First-principles data

With rev-vdW-DF2, we obtain for Ru(EtCp)(dmpd) adsorbed on Ru(0001) precovered with 7.5 CO per nm² (1.59 nm² cell, dmpd: 2,4-dimethylpentadienyl) a net Bader charge on the adsorbate of 0.53 e, a work function change on adsorption of -1.69 eV and a highest harmonic wavenumber of the adsorbate of 3146 cm-1.
Calculations on a W–La defect pair (W_Hf–La_Zr) in HfZrO4 (space group Pc, no. 7) (polar orthorhombic phase, Hf and Zr in alternate (001) planes, charge -1, spin 1, about C1 symmetry, nucleus: La with 8 O at 2.24 to 2.90 Å, part of the defect, 3.76 Å from the atom with the most spin) with DD-PBE0 on HSE06 geometries (remark: hardly checked against measurements for such a metal; the isotropic part lacks core polarization) yield an isotropic ¹³⁹La hyperfine coupling a of -0.47 MHz and an axial ¹³⁹La hyperfine coupling b (A∥ = a + 2b) of -0.60 MHz.
With HSE06, we obtain for an In atom (bonded to 5 O at 2.03 to 2.26 Å; 3.2 Å from the defect's centre; 0.2 Å into the amorphous InGaZnO4 from the interface) at an O vacancy (charge +2; 1.9 Å into the amorphous HfO2 from the interface) in a stack of amorphous HfO2/amorphous InGaZnO4 heterostructure (remark: one small model of the interface; includes a wider rearrangement of the stack; atoms move off their sites; the defect has rebonded away from its first site) an intrinsic-atomic-orbital (IAO) charge of In (ground state) of 1.20 e.
Calculations on the reaction OH(surface) + HF(g) → F(surface) + H2O(g) on α-quartz SiO2(10-10) with 7.6 vicinal silanols per nm², after replacing 7.6 OH per nm² by F (surface unit cell of 1.31 nm²) with rev-vdW-DF2//r2SCAN+rVV10 (remark: not checked against measurements) yield a mean reaction energy (from zero up to this coverage) of -0.19 eV and a mean reaction energy (from 5.4 per nm² up to this coverage) of -0.23 eV.
Calculations on NH2NH* on PhEt-covered Mo(321) (1.2 PhEt nm⁻²) (1.67 nm² cell, PhEt: ethylbenzene) with r2SCAN+rVV10//rev-vdW-DF2 (remark: the same calculation in rev-vdW-DF2 missed its lab check on clean surfaces; the clean surface's cell may differ in width) yield a change in adsorption energy from the clean surface (positive if weaker) of 0.11 eV.
With PBEsol on HSE06+D3(BJ) geometries, we obtain for an O dangling bond (backed by two Al) (charge -1; 1.5 Å into the amorphous Al2O3 from the interface; nearest its centre are O at 0.0 Å, Al at 1.7 Å and Al at 1.7 Å) in a stack of monolayer WSe2 capped with amorphous Al2O3 (remark: atoms' shifts narrowly missed their lab check; one small model of the interface) an initial-state O 1s binding-energy shift caused by the defect (one atom 2.9 Å from the defect's centre, the lower in value of 2 sorts there) of -0.66 eV, an initial-state O 1s binding-energy shift caused by the defect (mean over 2 atoms 2.9 Å from the defect's centre, the higher in value of 2 sorts there) of -0.57 eV, an initial-state Al 2p binding-energy shift caused by the defect (one atom 3.0 Å from the defect's centre) of -0.37 eV, an initial-state O 1s binding-energy shift caused by the defect (one atom 3.0 Å from the defect's centre) of -0.56 eV, an initial-state O 1s binding-energy shift caused by the defect (one atom 3.1 Å from the defect's centre) of -0.41 eV and an initial-state Al 2p binding-energy shift caused by the defect (one atom 3.2 Å from the defect's centre) of -0.40 eV.
With r²SCAN, we obtain for a C–C defect pair (C_i–C_i) in 4H-SiC (4H polytype, charge +1, Cs symmetry, local vibrational mode: the highest of 4, shared by the defect's C and C) a share of the mode's kinetic energy (on one of the defect's two C) of 0.64, a share of the mode's kinetic energy (on the other of the defect's two C) of 0.24, a share of the mode's kinetic energy (on a C 1.39 Å from the defect's C) of 0.11 and an angle of the motion from the c axis (for one of the defect's two C) of 37 degrees.
Calculations on the SiBr3N(CH3)2 adsorbate on a Si/Ti-terminated (131) slab of C54-type TiSi2 (bulk axes a < b < c) with RPBE//rev-vdW-DF2 (remark: the same calculation in rev-vdW-DF2 missed its lab check; some starts fell apart, so it may be short-lived) yield an adsorption energy (negative if bound) of -0.04 eV and a formation energy (against CH4(g), NH3(g), SiH4(g), HBr(g) and H2(g)) of -0.11 eV.
With TASK on r2SCAN geometries, we obtain for MgZnO2(Pmc21):Zr_Mg 12.5%, 2.6×10²¹ cm⁻³ (ordered alloy, neutral dopant supercell, cell not relaxed after doping (undoped r2SCAN lattice), m site, no spin-orbit) (remark: not checked against measurements; the host is distorted throughout the cell; another form is close in energy, and other methods may prefer it) a computed mean energy of the lowest impurity band in the gap (above the valence band edge) of 0.13 eV, a computed bottom of the lowest impurity band in the gap (above the valence band edge) of 0.06 eV, a computed top of the lowest impurity band in the gap (above the valence band edge) of 0.19 eV, a filling of the lowest impurity band in the gap of 100 %, a share on Zr of the lowest impurity band in the gap of 0.0 % and a share on Zr's neighbors of the lowest impurity band in the gap of 3 %.
Calculations on hexafluoroacetylacetone (enol) adsorbed on fluorinated bixbyite Y2O3(111), with 3.1 bridging F per nm² (coverage 0.52 per nm², reacted: split into C5HO2F6 (on Y) and H (on O), 1 O-H bond opened) with ωB97M-V//r2SCAN+rVV10 (remark: not checked against measurements; other products may be lower) yield a reactive adsorption energy from the gas (negative if exothermic) of -3.08 eV.
Calculations on a neutral Bi atom on Si's site in H-terminated Si(001)-(2×1) under −3.0% biaxial strain (2.22 nm² surface cell) with r2SCAN+rVV10 (remark: this method missed its lab check; a state is metallic, and so sensitive to the k-mesh) yield a segregation energy from the ninth atomic layer to the top atomic layer, with that site's H gone to the gas as ½ H2 (negative if favourable) of -1.85 eV.
Calculations on an O atom (bonded to 3 Ga; 2.19 Å from the defect) at an O vacancy with one H 2.9 Å away (charge -1; as H on metal; the missing O was bonded to 3 Ga; the metals nearest to the vacant site are Ga at 1.6 Å, Ga at 1.6 Å, Ga at 2.1 Å, Ga at 3.4 Å and Ga at 3.4 Å) in amorphous Ga-Zn oxide (Ga:Zn = 5:1) with LAK on r2SCAN geometries (remark: such values missed their lab check; a learned potential made the glass; metals trap two of the electrons) yield a quadrupole coupling C_Q of ¹⁷O of 4.90 MHz.
Calculations on interstitial Si in GeAsSe (space group Pnna) with HSE06 (remark: a lower state may be missing; the guest may have taken a host atom's site; this method missed its lab check) yield a transition level above valence band (0/-2) of 1.73 eV and a transition level below conduction band (0/-2) of 0.56 eV.
Calculations on a silicon vacancy close to the Si(001)/Al2O3 interface (3.0 Å into the Si from interface 2, the lower (001) face of Si against Al2O3, at a site bonded to 4 Si) with HSE06 (remark: one site in one model; this method missed its lab check) yield an isotropic Si-29 hyperfine coupling of the atom with the most spin (charge state -1) of -332.8 MHz.
Calculations on Ag at an interstitial site (Ag_i) in Hf (space group P6_3/mmc, no. 194) with PBEsol on r2SCAN geometries (remark: not checked against measurements) yield a solution energy (against bulk Ag) of 3.42 eV.
With r²SCAN, we obtain for interstitial oxygen near the SiO2-on-Si0.75Ge0.25(001) interface, Si0.75Ge0.25 strained to Si (1.9 Å into amorphous SiO2 from interface 1, bonded to 1 Ge + 2 Si at charge +1 and to 2 Si at charge -2) (remark: one site in one model; one charge is only metastable; its depth differs with its charge; the same calculation in HSE06 missed its lab check) a transition level above valence band of Si0.75Ge0.25 (+1/0) of -1.72 eV.
With HSE06, we obtain for Au on Dy's site in Dy2O3 (space group Ia-3) (on the 24d site with 6 O neighbours at a mean 2.28 Å) (remark: the carriers may be the host's own; a charge may not be stable; a further charge may be stable) a highest stable charge of 2 e.
Calculations on interstitial Ag in amorphous HfO2 (mean over the most stable site of each cell) with PBEsol on r2SCAN geometries (remark: not checked against measurements; a learned potential made the glass; an electronic state is unsure) yield a transition level above valence band (+1/-1) of 2.74 eV.
Calculations on the etch step (*Ge)2Ge(OH)2 + H2O(g) → (*Ge)Ge(OH)3 + *GeH (H2O breaking the Ge-Ge back bond; once the site has reacted with 1 H2O) on Ge(111):H (1 H per top Ge) (1.25 nm² supercell) with rev-vdW-DF2//r2SCAN+rVV10 (remark: not checked against measurements) yield an adsorption energy before reaction (negative if bound) of -0.47 eV and a reaction energy (from the separated reactants to the product) of 0.29 eV.
Calculations on Si-Si scission by HF2⁻(aq) (Si model cluster: Si(OH)3-SiF3) (plus 3 explicit H2O, etchant conc. 1 M, proceeding associatively) with PBE0-D3(BJ)/SMD//B3LYP-D4 (remark: this method missed its lab check) yield a Gibbs energy of the product complex relative to the separated reactants (25 °C) of -95.9 kJ/mol.
Calculations on the first transition state in the aqueous oxidation of the Si-Si bond of Si(OH)2-Si on an edge of a ten-atom cage cut from silicon and capped with H, as on a (100) face (a cluster model of silicon) by H2SO5 (3 further explicit waters, etchant at 1 mol/L, its parts already together, multistep oxidation; at this point: Si-O forms and H transfer) with ωB97M-V/SMD//B3LYP-D4 yield a Si-Si Wiberg bond order (bond to the leaving group) of 0.89, an intrinsic atomic orbital charge on the central Si of 1.13 e, an intrinsic atomic orbital charge on the leaving Si of -0.03 e and a Si-O Wiberg bond order (forming bond) of 0.26.
Calculations on a Zn atom (bonded to 4 O; to 5 O without the defect; 2.33 Å from the defect) at an O vacancy holding one H (charge +1; as H on metal; the missing O was bonded to 2 In and 2 Zn; nearest metals Zn at 1.9 Å, In at 2.0 Å, Zn at 2.3 Å, In at 2.4 Å and Zn at 3.3 Å) in amorphous In-Zn oxide (In:Zn = 1:2) with HSE06 on r2SCAN geometries (remark: such values missed their lab check; a learned potential made the glass) yield a quadrupole coupling C_Q of ⁶⁷Zn of 20.3 MHz.
Calculations on an O atom (bonded to 2 In and 2 Zn at 2.03 to 2.22 Å) in amorphous indium gallium zinc oxide with an atomic ratio of In:Ga:Zn = 2:1:2 (melt-quench model no. 5, without defects) with r2SCAN with semicore states (remark: such values missed their lab check; a learned potential made the glass; the sign means little, as η is near 1) yield a quadrupole coupling C_Q of ¹⁷O of 2.48 MHz.
With r²SCAN, we obtain for a near-interface Ga vacancy, SiO2 on (1-100) GaN (in GaN, 3.4 Å from interface 2, bonded to 4 N atoms) (remark: one site in one model; a broken-symmetry spin state; the same calculation in HSE06 missed its lab check) an effective correlation energy U (charge 0) of 0.98 eV.